[DFT (r2SCAN)] MnTe2 in Pnnm, orthorhombic: log moment slope with log volume = 0.31, hydrostatic bulk modulus = 36.3 GPa; vs expt.: bulk modulus 36 GPa (marcasite)
[DFT (r2SCAN)] RhFe2Mn3As3 in Amm2, orthorhombic: log moment slope with log volume = 0.75, hydrostatic bulk modulus = 134 GPa